Computed values

1. NpNa4Se5 (space group I4/m): r2SCAN+rVV10 size of the spin moment per neptunium atom with spin-orbit interaction included 1.84 Bohr magnetons
2. SnAs2Po4 (space group R-3m): r2SCAN+rVV10 V/N 30.9 Å3/atom
3. SnCr2Rb3Br9 (space group P-3m1): r2SCAN+U+rVV10 average Bader volume per Rb atom 30.6 Å3, average Bader volume per Cr atom 12.0 Å3, average Bader volume per Sn atom 20.8 Å3, average Bader volume per Br atom 37.4 Å3
4. Ga4Mg8Ca (space group I4/mmm): r2SCAN meta-GGA absolute value of eQV_zz/h at the gallium nucleus 15.4 MHz, frequency of the uppermost Ga NQR line 7.84 MHz